Computed values

At the MACE-MPA-0+D3(BJ) (machine-learned potential) level, a sheet of Ga₆Se₃TeS₂ (remark: doubtful: the cell and its end members may not have kept one structure) shows a mixing energy relative to isostructural Ga₂SeS and Ga₂SeTe sheets of -7.604 meV/atom.